[PBEsol on r2SCAN geometries] initially bare Si(111), with adatoms and rest atoms (2×2), then modified (added H: 1.3 per nm²), recoil ejection of SiH from the surface, kick along the outward normal to the group SiH as a whole, which has 3 Si-Si bonds to the surface and whose Si lies 1.49 Å below the highest atom, 1.54 nm² cell at 0 K (remark: the same calculation in r2SCAN missed its lab check on differences between elements' cohesive energies): neutral SiH removal energy at frozen geometry = 6.90 eV
[HSE] rutile SnO2 [P42/mnm], Mn on Sn's site, charge +1, spin 2, about C2v symmetry, nucleus: O with 1 Mn at 1.85 Å and 2 Sn at 2.11 Å, 1.85 Å from the atom with the most spin: ¹⁷O isotropic hyperfine coupling constant = 2.44 MHz, A_dip(¹⁷O) (A∥ = A_iso + 2A_dip) = 3.84 MHz, CQ(¹⁷O) = 7.33 MHz, quadrupolar asymmetry parameter ηQ = 0.64, spin density integrated over the atom's Voronoi cell = -0.008 electrons, s-orbital spin population in the atom's PAW sphere = -0.002 electrons
[rev-vdW-DF2] gaseous AlC4H13N2, the monomer of Al2(C2H7N2)2(Me)4 (C2H7N2 has SMILES CN(C)[NH-]), from the crystal with space group P-1, 1 formula unit per primitive cell, hypothetical packing copied from the Ga analogue: lowest normal-mode frequency (harmonic) = 37 1/cm
[HISS] Si dangling bond (backed by three O) with added H near the interface of SiO2 on Si(001) under 1.5% biaxial compression, 3.3 Å into the a-SiO2 from interface 2 (remark: one site in one model; a lower structure may be missing; the same calculation in HSE06 missed its lab check): binding energy of H relative to a free H atom (positive if bound), charge state 0 before and after binding = 4.32 eV, dissociation energy to release a free H atom with the Fermi level at the VBM of Si (positive if bound) = 4.13 eV, Eb vs. free H atom (EF at Si midgap, positive if bound) = 4.32 eV, binding energy relative to an isolated H atom with the Fermi level at the Si conduction band minimum (positive = bound) = 4.32 eV
[GGA-PBEsol] pristine Ru(0001) slab, band of the antisymmetric C-H stretch of CH3 bonded to Al (2 modes per cell) at the reacting site after the step AlMe2(OiPr) → AlMe(OiPr)* + Me*, lateral cell size 1.0 nm² (remark: such values missed their lab check in r2SCAN+rVV10; the product may have lower forms): mean harmonic wavenumber weighted by IR intensity = 3040 1/cm
[LAK on r2SCAN geometries] amorphous In-Ga-Zn oxide (In:Ga:Zn = 3:1:1), H atom (neighbours In at 1.74 Å (which has 4 O); nearest O at 2.46 and 2.78 Å; H at 2.26 Å) at an O vacancy holding two H (charge 0; as two H on metals; the missing O was bonded to 1 In and 2 Ga; nearest metals Ga at 2.0 Å, Ga at 2.2 Å, In at 2.7 Å, In at 3.4 Å and In at 3.6 Å) (remark: such values missed their lab check, which had only other elements; a learned potential made the glass): ²H C_Q = 0.058 MHz, ηQ = 0.12
[r2SCAN+rVV10] wurtzite-structure MgO with 1 of its Mg atoms replaced by Zn, 16 formula units per cell, relaxed to zero stress (remark: not checked against measurements; the wurtzite cell's phonons weren't tested): energy difference from the rocksalt polymorph = 144.0 meV per formula unit
[rev-vdW-DF2] SiH2Cl2* on acac-precovered CoSi(100) (mixed Co–Si termination, 2.6 acac ligands/nm²), 1.56 nm² cell, acac: acetylacetonate (remark: this method missed its lab check on clean surfaces; it may split as it lands; an adsorbed state may be short-lived; the clean surface's cell may differ in width; it binds differently on the clean surface): change in adsorption energy relative to the clean surface (positive = weaker binding) = 1.15 eV
[LC-ωPBE-D3(BJ)/SMD//B3LYP-D4] Si–Si bond of the Si cluster Si(SiH3)3–SiH3 oxidized by aqueous CH3C(O)OOH in the presence of HF, +3 explicit H2O, [preassociated etchant] = 1 M, stepwise oxidation (remark: this method missed its lab check; the change with temperature is unreliable): log10(k_Eyring/s⁻¹) per bond at 80 °C with 1 mol/L pre-associated etchant = -7.5
[r2SCAN+rVV10] bare TiN(100) facet, reaction InMe3 → InMe2* + Me* (dissociative adsorption), 1.16 nm² slab cell (remark: a structure isn't fully relaxed): d(In–C) at the TS (bond cleaved) = 2.87 Å, lower bound on the TS imaginary frequency = 71 1/cm
[RPBE on r2SCAN geometries] Nb-for-Ta substitution in amorphous Ta40W35Si25, mean across local environments, one per site (remark: not checked against measurements; a learned potential made the glass; only 2 sites gave a value): E_sub with μ_Nb and μ_Ta set to the bulk elements = -0.06 eV
[r2SCAN+rVV10 on rescaled r2SCAN geometries] Al [Fm-3m], Br trapped at a vacancy, Br next to 12 Al, including the vacancy's formation, Br taken from HBr with release of H2 (remark: not checked against measurements): solution energy without ZPE correction = 2.56 eV, solution energy with zero-point vibrational energy (ZPVE) evaluated at the r2SCAN level = 2.54 eV
[r²SCAN] amorphous oxide of In and Ga in the atomic ratio 2:1, O atom (bonded to 2 In and 1 Ga; 3.34 Å from the defect) at interstitial H (charge +1; as a hydroxyl; nearest metals Ga at 2.3 Å, In at 2.4 Å, Ga at 2.6 Å, In at 3.0 Å and In at 3.4 Å) (remark: not checked against measurements; a learned potential made the glass; without the cell's charged background, about 0.2 eV higher per unit of positive charge; with the core hole its sign may differ): ΔEB(O 1s, initial state) with respect to the pristine-film O average = 0.07 eV, initial-state oxygen 1s core-electron binding energy minus that of the same atom without the defect = -0.06 eV
[rev-vdW-DF2] CH3CH(CH3)OH adsorbed on Rh(111) precovered with 9.9 F per nm², 1.01 nm² cell: shortest H–Rh bond length between adsorbate and surface = 2.01 Å, shortest O–Rh bond length between adsorbate and surface = 2.08 Å, d_max(C-C) within the adsorbate = 1.52 Å, C–O bond distance in the adsorbate = 1.48 Å
[r²SCAN] Pt diffusion along the Rh(111)/Ti-terminated TiN(111) coincidence interface, commensurate 16:13 interface supercell, rotated 13.9°, TiN strained -0.4%/-0.4% (remark: this method missed its lab check; an idealized interface; metastable, as the host can rebuild around the defect): relative energy of the substitutional Pt–vacancy pair on Rh sites, referenced to the most stable Pt state there = 1.38 eV
[r²SCAN] Ca interstitial in hydrogenated amorphous silicon (a-Si:H, 10 at.% H), q = +2, average of the lowest-energy sites of the cells (remark: this method missed its lab check; a learned potential made the glass): nearest-neighbor distance of Ca = 2.34 Å
[DD-r2SCAN] quartz (silica) [P3_221, No. 154], C substituting for O neighboring P substituting for Si, N↑ − N↓ equivalent to 1 μB at q = 0 and 0 μB at q = -1 (remark: such barriers missed their lab check, and real ones can be far lower): ΔEb for electron capture, q = 0 (classical, from potential energy curves along the configuration coordinate) = 1.13 eV, Marcus activation energy for electron capture by the defect in charge state 0 = 1.04 eV
[HSE06-D3(BJ)//r2SCAN+rVV10] (100)-oriented Si0.5Ge0.5 with a 2×1 surface whose dimer atoms each carry one H, etch step (*Ge)2(*SiH)Ge(OH) + H2O(g) + H2O(g) → (*Ge)(*SiH)Ge(OH)2 + *GeH + H2O(g) (H2O breaking the Ge-Ge back bond, with a second H2O as the proton's relay), periodic slab with a lateral area of 1.22 nm² (remark: not checked against measurements; one random arrangement of the alloy): co-adsorption energy of the two reactant molecules (negative if bound) = -0.91 eV, ΔE (separated reactants → separated products) = 0.50 eV, reaction energy from separated reactants to adsorbed products = 0.05 eV, desorption energy of the gas-phase product = 0.46 eV
[rev-vdW-DF2 on r2SCAN+rVV10 geometries] amorphous Hf2Si2O5N2, reaction Si-O + HBr → Si-Br + H-O of one molecule with one Si-O bond, at one 1.6 Å bond picked for a low transition state and for a low product, with the attacked Si bonded to 3 O and 1 N, and the leaving O to 1 Si and 1 Hf at an angle of 137° to the bond (remark: barely checked against measurements; a learned potential made the glass; probably about 0.2 eV too low, to judge by coupled cluster on molecules; the search is unsure in glasses with a metal; the highest of 2 saddles; the attacked bond doesn't fully break): barrier height ΔE‡ relative to the infinitely separated molecule and glass = 0.99 eV
[RPBE//rev-vdW-DF2] the reaction AlCpI2* → AlI2* + (Cp)* on Al-terminated NiAl(100) (remark: an adsorbate's ring lies on the surface, and has nearly left its metal): energy barrier for the surface reaction from the adsorbed initial state = 0.00 eV
[HSE06 on r2SCAN+rVV10 geometries] P21/c Hf0.5Zr0.5O2 with 6.25% of the cations replaced by Er, charge-balanced by O vacancies at 1.56% site concentration, in-plane cell vectors of the polar phase's (111) plane scaled by +2% biaxial strain, own orientation of lowest energy, one special quasi-random Hf15Zr15Er2O63 cell (remark: not checked against measurements; 4f levels left out): calculated bandgap (counting any defect levels) = 5.2 eV
[GGA-PBEsol] Nb at the Σ11 (113)[1-10] symmetric tilt grain boundary in fcc Cu, one solute atom per 0.85 nm² (remark: only its sign in r2SCAN was checked against measurements): Rice-Wang strengthening energy per solute atom (positive = strengthening, negative = embrittling), solute left at its as-cleaved site = 1.02 eV
[ωB97X-D3(BJ)] the gas-phase ligand exchange NbF5 + GeH4 → NbHF4 + GeH3F: length of the first reactant's niobium–fluorine bond undergoing reaction = 1.87 Å, Nb-F Mayer BO (reacting bond, reactant 1) = 0.93, Nb Hirshfeld charge (first reactant) = 1.16 e, length of the reacting Ge–H bond in the second reactant = 1.53 Å, MBO(Ge–H) for the reacting bond in the second reactant = 0.96, germanium partial charge in reactant 2 (Hirshfeld scheme) = 0.24 e
[r²SCAN] tetragonal tantalum trialuminide (TaAl3) [I4/mmm, No. 139], D0₂₂, shear on (001) in the [010] direction under P = 8 GPa, remaining stresses relaxed, stress and strain relative to the hydrostatic reference (remark: past the first instability in r2SCAN): true shear stress at a shear strain of 24.5% = 23.0 GPa, true shear stress at a shear strain of 28% = 23.8 GPa, true shear stress at a shear strain of 31.5% = 23.7 GPa